Relaxed structures from a DFT study of Hf on Si's site at the Frank partial of interstitial type in Si (Fd-3m)

They can include metastable forms and reference structures, such as a clean host or a free molecule. Learned potentials proposed many of the starting structures, and made any amorphous part.

The defect in the dipole's cell (HfSi623, charge +2), relaxed in r2SCAN:
624
Lattice="20.0514 -20.3168 -0.0005 20.2121 20.3168 -0.0013 0 0 15.3992" pbc="T T T"
Si 25.357 -12.396 0.021
Si 18.65 -9.755 0.021
Si 14.124 -9.15 0.009
Si 20.899 -9.01 0.037
Si 14.14 -6.762 0.044
Si 25.569 6.79 0.03
Si 18.802 9.015 0.032
Si 25.584 9.183 -0.002
Si 21.051 9.766 0.012
Si 14.338 12.384 0.016
Si 25.37 -10.052 0.052
Si 27.658 -9.532 0.09
Si 27.65 -7.151 0.096
Si 20.924 -6.659 0.07
Si 29.916 -6.573 0.098
Si 23.204 -5.976 0.084
Si 16.375 -5.893 0.065
Si 29.971 -4.173 0.109
Si 23.249 -3.6 0.114
Si 16.388 -3.515 0.112
Si 25.544 -2.916 0.122
Si 11.803 -2.811 0.119
Si 18.667 -2.738 0.116
Hf 30.445 -0.174 0.09
Si 21.047 2.748 0.11
Si 27.957 2.874 0.091
Si 23.326 3.529 0.095
Si 16.458 3.598 0.128
Si 23.337 5.911 0.053
Si 16.5 5.973 0.09
Si 9.775 6.555 0.125
Si 18.78 6.663 0.068
Si 12.044 7.133 0.11
Si 12.038 9.517 0.089
Si 14.327 10.041 0.052
Si 25.548 -0.499 0.186
Si 18.719 -0.366 0.176
Si 20.996 0.376 0.168
Si 14.17 2.891 0.159
Si 9.759 4.157 0.175
Si 27.774 0.353 0.279
Si 14.179 0.472 0.272
Si 11.917 -0.295 0.424
Si 8.294 -1.339 1.473
Si 6.005 -1.135 1.601
Si 31.539 1.629 1.573
Si 33.747 -1.125 1.692
Si 5.948 1.127 1.667
Si 33.757 1.15 1.688
Si 3.837 1.958 1.747
Si 37.794 1.982 1.744
Si 22.077 18.348 1.738
Si 19.731 -19.146 1.763
Si 6.382 -4.765 1.842
Si 8.501 -3.635 1.841
Si 35.858 -1.951 1.773
Si 22.129 16.006 1.837
Si 19.925 19.158 1.758
Si 24.113 -16.059 1.879
Si 17.556 -15.992 1.851
Si 19.753 -15.201 1.866
Si 26.44 -13.251 1.946
Si 13.11 -13.136 1.887
Si 19.753 -12.869 1.905
Si 15.289 -12.194 1.901
Si 21.989 -12.142 1.923
Si 15.288 -9.845 1.933
Si 10.811 -9.562 1.898
Si 17.513 -9.002 1.95
Si 10.859 -7.183 1.892
Si 33.354 -4.788 1.931
Si 35.639 -4.255 1.879
Si 31.23 3.861 1.913
Si 6.361 4.738 1.905
Si 33.36 4.872 1.865
Si 28.843 7.234 1.891
Si 22.199 9.027 1.939
Si 28.888 9.611 1.895
Si 24.425 9.888 1.92
Si 17.707 12.148 1.917
Si 24.431 12.246 1.885
Si 19.942 12.878 1.895
Si 26.612 13.226 1.867
Si 19.934 15.209 1.855
Si 28.74 -10.446 2.02
Si 22.011 -9.806 1.959
Si 24.288 -9.183 1.979
Si 31.001 -7.498 2.018
Si 24.312 -6.818 2.007
Si 17.528 -6.644 1.986
Si 26.596 -6.208 2.025
Si 12.982 -6.025 1.972
Si 19.79 -5.875 1.999
Si 26.641 -3.8 2.044
Si 12.971 -3.591 2.034
Si 19.824 -3.513 2.035
Si 22.115 -2.787 2.043
Si 15.232 -2.735 2.044
Si 24.495 2.748 2.017
Si 19.892 3.526 2.032
Si 26.752 3.617 2.004
Si 19.922 5.889 1.995
Si 26.732 6.058 1.956
Si 13.11 6.202 2.038
Si 22.184 6.665 1.974
Si 15.393 6.817 2.012
Si 8.696 7.49 2.035
Si 15.414 9.18 1.98
Si 17.689 9.811 1.955
Si 10.958 10.436 2.016
Si 13.265 13.214 1.959
Si 28.934 -3.183 2.075
Si 22.161 -0.412 2.085
Si 24.444 0.348 2.112
Si 17.579 0.42 2.108
Si 17.603 2.795 2.055
Si 10.792 3.152 2.133
Si 13.074 3.795 2.075
Si 15.31 -0.34 2.168
Si 28.865 -0.73 2.348
Si 10.875 0.716 2.423
Si 8.82 -0.07 3.337
Si 30.92 0.16 3.297
Si 5.026 -1.925 3.548
Si 32.536 -1.569 3.603
Si 7.145 1.594 3.588
Si 34.71 1.954 3.62
Si 20.746 -18.341 3.694
Si 2.867 -1.158 3.655
Si 36.856 -1.143 3.692
Si 2.834 1.157 3.675
Si 36.849 1.173 3.694
Si 18.937 18.345 3.699
Si 20.826 -15.998 3.787
Si 23.046 -15.261 3.807
Si 16.48 -15.217 3.788
Si 16.439 -12.894 3.823
Si 23.077 -12.946 3.846
Si 18.651 -12.091 3.836
Si 11.959 -10.207 3.829
Si 9.709 -6.534 3.807
Si 5.179 -4.215 3.758
Si 9.728 -4.143 3.79
Si 32.258 -3.867 3.816
Si 7.44 3.88 3.826
Si 29.962 4.246 3.834
Si 34.526 4.247 3.78
Si 29.98 6.62 3.828
Si 32.129 7.75 3.813
Si 25.584 9.184 3.847
Si 27.741 10.26 3.821
Si 21.053 12.107 3.824
Si 27.786 12.625 3.798
Si 16.621 12.947 3.843
Si 23.264 12.919 3.806
Si 23.223 15.241 3.768
Si 16.65 15.263 3.805
Si 18.867 16.003 3.781
Si 25.359 -12.392 3.871
Si 25.374 -10.047 3.903
Si 18.655 -9.75 3.872
Si 27.662 -9.523 3.94
Si 14.123 -9.151 3.861
Si 20.903 -9.004 3.887
Si 14.139 -6.762 3.895
Si 20.93 -6.653 3.92
Si 23.21 -5.967 3.935
Si 16.375 -5.893 3.915
Si 27.921 2.863 3.942
Si 23.331 3.526 3.939
Si 23.338 5.909 3.9
Si 16.5 5.974 3.94
Si 18.78 6.664 3.917
Si 25.569 6.79 3.879
Si 18.802 9.015 3.882
Si 12.038 9.517 3.94
Si 21.051 9.766 3.861
Si 14.329 10.032 3.909
Si 14.344 12.372 3.881
Si 27.658 -7.139 3.95
Si 29.924 -6.561 3.956
Si 29.946 -4.158 3.998
Si 23.261 -3.59 3.963
Si 16.389 -3.514 3.961
Si 25.554 -2.884 3.98
Si 11.802 -2.811 3.969
Si 18.669 -2.737 3.963
Si 18.729 -0.366 4.019
Si 21.011 0.376 4.005
Si 21.051 2.748 3.955
Si 14.169 2.891 4.008
Si 16.457 3.599 3.977
Si 9.758 4.156 4.025
Si 9.775 6.555 3.975
Si 12.043 7.133 3.959
Si 25.572 -0.459 4.067
Si 14.177 0.472 4.119
Si 27.844 0.338 4.214
Si 11.915 -0.296 4.272
Si 8.291 -1.339 5.323
Si 31.382 1.378 5.345
Si 6.002 -1.135 5.452
Si 33.729 -1.105 5.538
Si 5.94 1.127 5.522
Si 33.671 1.161 5.491
Si 19.757 -19.147 5.633
Si 35.837 -1.946 5.607
Si 3.826 1.957 5.605
Si 37.83 1.986 5.628
Si 22.085 18.346 5.596
Si 19.937 19.158 5.622
Si 24.113 -16.059 5.73
Si 17.566 -15.988 5.709
Si 19.759 -15.199 5.72
Si 13.086 -13.19 5.733
Si 15.27 -12.221 5.75
Si 10.858 -7.182 5.744
Si 6.381 -4.765 5.693
Si 33.331 -4.732 5.747
Si 35.628 -4.25 5.722
Si 8.5 -3.635 5.692
Si 31.198 3.677 5.709
Si 33.316 4.8 5.707
Si 24.431 12.246 5.735
Si 19.944 12.877 5.748
Si 26.612 13.226 5.72
Si 19.938 15.208 5.711
Si 22.132 16.005 5.69
Si 26.44 -13.251 5.795
Si 19.757 -12.867 5.757
Si 21.991 -12.141 5.774
Si 15.278 -9.865 5.783
Si 22.012 -9.806 5.809
Si 10.809 -9.56 5.752
Si 24.288 -9.181 5.829
Si 17.506 -9.012 5.799
Si 17.524 -6.651 5.835
Si 12.981 -6.025 5.823
Si 19.787 -5.879 5.848
Si 6.36 4.739 5.754
Si 19.922 5.889 5.843
Si 26.724 6.058 5.81
Si 22.184 6.664 5.822
Si 28.831 7.247 5.758
Si 22.199 9.027 5.788
Si 15.416 9.175 5.834
Si 28.883 9.62 5.753
Si 17.69 9.81 5.806
Si 24.425 9.889 5.769
Si 17.709 12.146 5.77
Si 13.256 13.254 5.791
Si 28.741 -10.443 5.869
Si 31.002 -7.495 5.87
Si 24.311 -6.818 5.857
Si 26.592 -6.202 5.876
Si 26.631 -3.794 5.902
Si 12.971 -3.591 5.884
Si 19.822 -3.516 5.883
Si 28.908 -3.148 5.949
Si 22.112 -2.787 5.891
Si 15.232 -2.735 5.893
Si 22.148 -0.411 5.936
Si 17.578 0.419 5.95
Si 17.603 2.794 5.901
Si 24.481 2.75 5.873
Si 19.892 3.525 5.877
Si 26.737 3.617 5.863
Si 13.075 3.794 5.925
Si 13.111 6.201 5.887
Si 15.395 6.814 5.865
Si 8.696 7.492 5.885
Si 10.959 10.439 5.866
Si 15.31 -0.341 6.013
Si 24.422 0.353 5.969
Si 10.793 3.151 5.983
Si 28.84 -0.706 6.222
Si 10.878 0.715 6.272
Si 8.824 -0.07 7.185
Si 30.858 0.092 7.205
Si 5.028 -1.924 7.403
Si 7.151 1.594 7.434
Si 32.529 -1.575 7.457
Si 2.87 -1.157 7.513
Si 36.824 -1.143 7.538
Si 2.829 1.157 7.541
Si 36.784 1.173 7.526
Si 34.628 1.943 7.455
Si 18.913 18.351 7.547
Si 20.739 -18.343 7.572
Si 20.827 -15.999 7.642
Si 16.464 -15.226 7.636
Si 5.179 -4.214 7.61
Si 9.729 -4.142 7.641
Si 34.505 4.238 7.627
Si 23.224 15.24 7.621
Si 18.858 16.007 7.629
Si 23.046 -15.262 7.658
Si 16.43 -12.903 7.672
Si 23.076 -12.947 7.697
Si 25.358 -12.393 7.721
Si 18.643 -12.097 7.684
Si 11.958 -10.223 7.676
Si 18.649 -9.756 7.721
Si 14.119 -9.16 7.71
Si 20.898 -9.009 7.736
Si 14.137 -6.768 7.744
Si 9.709 -6.533 7.658
Si 32.253 -3.87 7.668
Si 7.441 3.881 7.675
Si 29.967 4.179 7.651
Si 29.99 6.571 7.661
Si 25.564 6.792 7.731
Si 32.125 7.728 7.66
Si 18.804 9.013 7.733
Si 25.582 9.185 7.698
Si 21.052 9.764 7.712
Si 27.738 10.263 7.678
Si 21.054 12.105 7.675
Si 14.336 12.394 7.717
Si 27.785 12.627 7.652
Si 23.265 12.918 7.658
Si 16.617 12.951 7.69
Si 16.64 15.268 7.652
Si 25.373 -10.048 7.752
Si 27.66 -9.523 7.789
Si 27.655 -7.139 7.798
Si 20.924 -6.659 7.77
Si 29.922 -6.559 7.806
Si 23.203 -5.972 7.784
Si 16.372 -5.897 7.764
Si 29.938 -4.159 7.842
Si 23.246 -3.596 7.815
Si 16.386 -3.518 7.81
Si 25.531 -2.888 7.833
Si 11.803 -2.811 7.819
Si 18.665 -2.74 7.812
Si 20.985 0.376 7.848
Si 21.041 2.748 7.806
Si 27.9 2.834 7.796
Si 23.318 3.531 7.791
Si 16.46 3.595 7.827
Si 23.333 5.912 7.752
Si 16.503 5.969 7.789
Si 9.776 6.556 7.824
Si 18.781 6.662 7.767
Si 12.044 7.133 7.808
Si 12.039 9.517 7.787
Si 14.326 10.047 7.751
Si 25.524 -0.464 7.93
Si 18.713 -0.368 7.865
Si 14.171 2.89 7.858
Si 9.759 4.157 7.874
Si 14.182 0.471 7.968
Si 11.919 -0.296 8.121
Si 27.782 0.309 8.06
Si 8.298 -1.338 9.173
Si 31.358 1.351 9.219
Si 6.01 -1.135 9.302
Si 33.703 -1.107 9.405
Si 5.955 1.128 9.37
Si 33.643 1.158 9.367
Si 22.069 18.35 9.445
Si 19.691 -19.146 9.489
Si 6.382 -4.762 9.544
Si 8.502 -3.633 9.542
Si 35.816 -1.943 9.463
Si 3.846 1.958 9.452
Si 37.739 1.973 9.49
Si 22.126 16.007 9.538
Si 19.916 19.159 9.471
Si 24.116 -16.057 9.58
Si 17.548 -15.998 9.558
Si 19.747 -15.207 9.569
Si 26.441 -13.251 9.645
Si 13.081 -13.202 9.584
Si 19.747 -12.874 9.606
Si 15.262 -12.229 9.599
Si 21.983 -12.147 9.623
Si 15.274 -9.871 9.632
Si 10.809 -9.569 9.598
Si 17.501 -9.018 9.648
Si 10.859 -7.188 9.592
Si 33.325 -4.733 9.599
Si 35.622 -4.249 9.573
Si 31.185 3.656 9.553
Si 6.363 4.739 9.604
Si 33.303 4.786 9.56
Si 28.845 7.214 9.598
Si 22.198 9.026 9.64
Si 28.89 9.597 9.597
Si 24.424 9.888 9.621
Si 17.707 12.149 9.617
Si 24.431 12.245 9.587
Si 19.942 12.878 9.596
Si 26.61 13.23 9.57
Si 13.254 13.252 9.64
Si 19.932 15.211 9.557
Si 28.74 -10.445 9.717
Si 22.006 -9.812 9.659
Si 24.283 -9.187 9.678
Si 31 -7.501 9.716
Si 24.304 -6.825 9.706
Si 17.519 -6.656 9.685
Si 26.585 -6.21 9.724
Si 12.981 -6.028 9.672
Si 19.78 -5.885 9.697
Si 26.62 -3.803 9.746
Si 12.971 -3.593 9.733
Si 19.813 -3.522 9.734
Si 22.098 -2.793 9.742
Si 15.232 -2.736 9.743
Si 24.466 2.748 9.722
Si 19.892 3.524 9.732
Si 26.723 3.618 9.706
Si 19.922 5.888 9.695
Si 26.721 6.054 9.658
Si 13.111 6.2 9.736
Si 22.183 6.664 9.676
Si 15.395 6.814 9.709
Si 8.697 7.491 9.733
Si 15.415 9.176 9.674
Si 17.69 9.811 9.654
Si 10.959 10.435 9.714
Si 28.896 -3.156 9.79
Si 22.102 -0.416 9.78
Si 17.579 0.418 9.805
Si 24.352 0.35 9.804
Si 17.603 2.793 9.755
Si 10.794 3.152 9.832
Si 13.076 3.794 9.774
Si 15.311 -0.342 9.866
Si 28.818 -0.713 10.046
Si 10.881 0.716 10.122
Si 8.829 -0.071 11.037
Si 30.802 0.11 11.107
Si 5.028 -1.924 11.248
Si 32.483 -1.567 11.321
Si 7.157 1.594 11.287
Si 20.745 -18.342 11.395
Si 2.871 -1.158 11.355
Si 36.804 -1.145 11.396
Si 2.833 1.157 11.374
Si 36.694 1.17 11.412
Si 34.502 1.906 11.39
Si 18.898 18.353 11.399
Si 20.824 -16 11.488
Si 23.044 -15.263 11.507
Si 16.45 -15.24 11.485
Si 16.42 -12.914 11.522
Si 23.074 -12.948 11.545
Si 18.634 -12.105 11.534
Si 11.959 -10.223 11.525
Si 9.71 -6.535 11.505
Si 5.178 -4.213 11.459
Si 9.73 -4.144 11.489
Si 32.246 -3.871 11.52
Si 7.443 3.882 11.525
Si 29.978 4.16 11.509
Si 34.49 4.216 11.482
Si 29.997 6.557 11.514
Si 32.123 7.728 11.509
Si 25.584 9.182 11.549
Si 27.741 10.257 11.518
Si 21.052 12.107 11.524
Si 27.787 12.622 11.496
Si 23.264 12.919 11.507
Si 16.617 12.951 11.539
Si 23.222 15.241 11.467
Si 16.639 15.269 11.501
Si 18.856 16.008 11.478
Si 25.357 -12.396 11.57
Si 25.37 -10.052 11.601
Si 18.644 -9.763 11.57
Si 27.658 -9.53 11.637
Si 14.119 -9.16 11.559
Si 20.892 -9.016 11.586
Si 27.651 -7.149 11.644
Si 14.137 -6.768 11.594
Si 20.916 -6.665 11.619
Si 23.194 -5.983 11.633
Si 16.372 -5.897 11.614
Si 27.89 2.835 11.632
Si 23.324 3.529 11.648
Si 23.336 5.91 11.604
Si 16.501 5.973 11.639
Si 18.78 6.663 11.617
Si 25.568 6.789 11.582
Si 18.802 9.014 11.582
Si 12.039 9.514 11.636
Si 21.05 9.766 11.562
Si 14.329 10.034 11.595
Si 14.34 12.375 11.555
Si 29.919 -6.574 11.651
Si 29.932 -4.178 11.674
Si 23.237 -3.608 11.664
Si 16.386 -3.518 11.661
Si 25.521 -2.907 11.679
Si 11.804 -2.811 11.668
Si 18.664 -2.74 11.664
Si 25.443 -0.486 11.739
Si 18.715 -0.368 11.725
Si 20.989 0.375 11.713
Si 21.045 2.748 11.661
Si 14.17 2.891 11.708
Si 16.459 3.598 11.677
Si 9.76 4.157 11.724
Si 9.776 6.555 11.674
Si 12.045 7.132 11.658
Si 27.651 0.316 11.801
Si 14.182 0.472 11.82
Si 11.919 -0.296 11.972
Si 8.296 -1.34 13.022
Si 6.007 -1.135 13.15
Si 5.95 1.128 13.217
Si 19.728 -19.148 13.314
Si 35.776 -1.933 13.313
Si 33.648 -1.108 13.279
Si 31.04 1.243 13.282
Si 33.404 1.155 13.304
Si 3.838 1.958 13.295
Si 37.79 1.976 13.299
Si 22.077 18.347 13.288
Si 19.927 19.157 13.31
Si 24.114 -16.058 13.428
Si 17.552 -15.997 13.403
Si 19.748 -15.205 13.417
Si 13.079 -13.197 13.434
Si 15.261 -12.226 13.448
Si 10.81 -9.564 13.445
Si 10.859 -7.185 13.44
Si 6.382 -4.766 13.391
Si 33.341 -4.78 13.423
Si 35.622 -4.246 13.421
Si 8.502 -3.635 13.391
Si 31.198 3.604 13.407
Si 33.29 4.79 13.403
Si 28.846 7.227 13.439
Si 28.889 9.605 13.441
Si 24.431 12.246 13.435
Si 19.941 12.879 13.445
Si 26.613 13.225 13.417
Si 19.932 15.211 13.406
Si 22.127 16.006 13.387
Si 26.439 -13.252 13.495
Si 19.748 -12.874 13.454
Si 21.983 -12.149 13.472
Si 15.276 -9.868 13.481
Si 22.004 -9.815 13.508
Si 24.279 -9.194 13.528
Si 17.503 -9.015 13.498
Si 17.521 -6.654 13.535
Si 12.981 -6.026 13.521
Si 19.783 -5.883 13.548
Si 6.361 4.738 13.454
Si 19.922 5.889 13.545
Si 26.73 6.054 13.51
Si 22.184 6.665 13.525
Si 22.199 9.027 13.489
Si 15.414 9.179 13.527
Si 17.689 9.811 13.504
Si 24.425 9.888 13.47
Si 17.706 12.147 13.466
Si 13.26 13.219 13.476
Si 28.738 -10.447 13.567
Si 31 -7.507 13.563
Si 24.297 -6.833 13.554
Si 26.578 -6.229 13.571
Si 26.621 -3.829 13.592
Si 12.971 -3.592 13.584
Si 19.816 -3.52 13.585
Si 28.891 -3.173 13.611
Si 22.104 -2.792 13.594
Si 15.232 -2.735 13.593
Si 28.755 -0.704 13.634
Si 22.126 -0.415 13.647
Si 24.485 2.749 13.578
Si 17.602 2.795 13.605
Si 19.891 3.525 13.583
Si 26.747 3.615 13.559
Si 13.075 3.795 13.624
Si 13.111 6.201 13.587
Si 15.394 6.817 13.561
Si 8.696 7.489 13.584
Si 10.958 10.43 13.564
Si 15.31 -0.341 13.718
Si 17.578 0.419 13.659
Si 24.389 0.351 13.666
Si 10.793 3.152 13.683
Si 10.879 0.715 13.972
Si 8.825 -0.071 14.885
Si 5.029 -1.925 15.097
Si 7.152 1.594 15.135
Si 34.611 1.942 15.131
Si 20.747 -18.342 15.24
Si 32.545 -1.743 15.215
Si 2.871 -1.158 15.203
Si 36.82 -1.147 15.226
Si 2.835 1.156 15.222
Si 36.773 1.171 15.208
Si 18.911 18.351 15.236
Si 20.825 -16 15.336
Si 16.459 -15.226 15.332
Si 5.179 -4.215 15.307
Si 9.729 -4.144 15.339
Si 34.498 4.24 15.318
Si 27.787 12.622 15.346
Si 23.223 15.24 15.317
Si 16.64 15.267 15.347
Si 18.858 16.007 15.327
Si 23.045 -15.262 15.356
Si 16.43 -12.901 15.368
Si 23.074 -12.948 15.394
Si 18.643 -12.097 15.382
Si 11.963 -10.208 15.373
Si 9.71 -6.535 15.355
Si 32.308 -4.009 15.384
Si 7.441 3.881 15.375
Si 30.022 4.218 15.35
Si 30.004 6.599 15.358
Si 32.133 7.75 15.359
Si 27.742 10.257 15.367
Si 21.053 12.107 15.373
Si 23.264 12.919 15.356
Si 16.617 12.95 15.388
